Calculated properties

crystal & symmetry & system & functional & result \\
\hline
MnP-type ZrTe & Pnma & - & DFT (PBEsol) & D(E) averaged from about 0.2 eV below to about 0.2 eV above EF 0.408 states/eV per atom \\
Mg4HgTe5 & R-3m & at 1 GPa & DFT (PBEsol) & D(E) averaged from about 0.2 eV below to about 0.2 eV above EF 0.233 states/eV per atom \\
BaNa6As & R-3m & - & DFT-LDA & D(E) averaged from about 0.2 eV below to about 0.2 eV above EF 0.541 states/eV per atom \\
Nb7Sn & I4/mmm & - & DFT (PBEsol) & D(E) averaged from about 0.2 eV below to about 0.2 eV above EF 1.161 states/eV per atom; modulus of rigidity (Hill average) 43.71 GPa; Young's modulus (Voigt–Reuss–Hill average) 121.0 GPa; elastic stiffness coefficient c11 249.1 GPa; elastic stiffness coefficient c12 132.2 GPa; elastic stiffness coefficient c13 143.8 GPa \\